First-principles data

1. gaseous Mo(NMe2)⁻, quintet, anion of: (dimethylamido)molybdenum: PBE0-D3(BJ)//ωB97X-D3(BJ) septet electronic energy relative to the quintet 0.08 eV
2. gaseous Mo(OH)⁻, quintet, anion of: hydroxomolybdenum: r²SCAN-D4//ωB97X-D3(BJ) septet electronic energy relative to the quintet 0.08 eV
3. gaseous FeOBr⁺, quintet, cation of: bromooxoiron: ωB97M-V//ωB97X-D3(BJ) septet electronic energy relative to the quintet 0.42 eV
4. gaseous MnO⁺, quintet, cation of: manganese monoxide: r²SCAN-D4//ωB97X-D3(BJ) septet electronic energy relative to the quintet 0.58 eV